optB88-vdW//rev-vdW-DF2 gives the SiH3SiH2SiH2–H bond-breaking step Si3H8* → SiH3SiH2SiH2* + H* on Si-terminated NiSi2(111) with 7.8 CO nm⁻² preadsorbed (A = 1.15 nm²) (remark: the same calculation in rev-vdW-DF2 missed its lab check on clean surfaces' barriers; the layer has a lower arrangement that the search missed; the surface itself rearranges; counts from the reactant's rearranged layer; the top may be too high, as its layer is in a higher form than the reactant's; the layer is metastable; it binds differently on the clean surface) a difference in gas-referenced transition-state energy between the covered and clean surfaces (covered − clean) of -0.22 eV.